Simulation summary

r²SCAN-D4//ωB97X-D3(BJ) gives the reaction SnCl3(OCH2CF3)(g) + e⁻ → SnCl3⁺(g) + OCH2CF3(g) + 2e⁻ (remark: not checked against measurements) a thermochemical threshold E_th(0 K) of 11.68 eV.
CCSD(T)//ωB97X-D3(BJ) predicts that the gas-phase ion-pair dissociation e⁻ + CH2CN → CHCN⁺ + H⁻ + e⁻ (parent molecule: cyanomethyl radical) (remark: not checked against measurements) has a thermochemical threshold E_th(0 K) of 14.29 eV.
CCSD(T)//ωB97X-D3(BJ) predicts that the reaction BrNO(g) + e⁻ → NBr⁻(g, weakly bound fragment complex) + O(g) (remark: not checked against measurements; a large triples correction) has a thermochemical threshold E_th(0 K) of 4.11 eV.
CCSD(T)//ωB97X-D3(BJ) predicts that dissociative electron ionisation of an isolated GaCl2(NH2) molecule into GaCl(NH2)⁺, atomic chlorine and 2 outgoing electrons (remark: not checked against measurements) has a thermochemical threshold E_th(0 K) of 11.83 eV.
ωB97M-V//ωB97X-D3(BJ) predicts that the gas-phase dissociative electron attachment e⁻ + GaCl3(NHMe2) → GaCl2(NHMe2) + Cl⁻ (remark: not checked against measurements) has a thermochemical threshold E_th(0 K) of 0.96 eV.
B2GP-PLYP-D3(BJ)//ωB97X-D3(BJ) predicts that the gas-phase dissociative ionization e⁻ + SiF2ClBr → SiF2Br + Cl⁺ + 2 e⁻ (remark: not checked against measurements) has a thermochemical threshold E_th(0 K) of 17.66 eV.
ωB97M-V//ωB97X-D3(BJ) predicts that the NH2⁺ + SiCl3 + 2e⁻ fragmentation channel of gas-phase SiCl3(NH2) under electron impact (remark: not checked against measurements) has a thermochemical threshold E_th(0 K) of 15.85 eV.
ωB97M-V//ωB97X-D3(BJ) predicts that the gas-phase dissociative ionization e⁻ + ZnCl(OiPr) → ZnCl⁺ + OiPr + 2 e⁻ (remark: not checked against measurements) has a thermochemical threshold E_th(0 K) of 12.45 eV.
B2GP-PLYP-D3(BJ)//ωB97X-D3(BJ) gives the gas-phase dissociative ionization e⁻ + GaCpMe → GaMe⁺ + Cp + 2 e⁻ (remark: not checked against measurements) a thermochemical threshold E_th(0 K) of 9.09 eV.
PBE0-D3(BJ)//ωB97X-D3(BJ) gives the gas-phase ion-pair formation e⁻ + InH(OEt) → InH⁻ + OEt⁺ (rearranged) + e⁻ (remark: not checked against measurements) a thermochemical threshold E_th(0 K) of 7.76 eV.
B2GP-PLYP-D3(BJ)//ωB97X-D3(BJ) gives the gas-phase dissociative ionization e⁻ + AcOtBu → tBu + OAc⁺ (rearranged) + 2 e⁻ (parent molecule: tert-butyl acetate) (remark: this method's mean absolute error is over its lab check's limit) a thermochemical threshold E_th(0 K) of 11.27 eV.
r²SCAN-D4//ωB97X-D3(BJ) gives the gas-phase dissociative ionization e⁻ + TiEtCl → TiEt + Cl⁺ + 2 e⁻ (remark: not checked against measurements) a thermochemical threshold E_th(0 K) of 18.09 eV.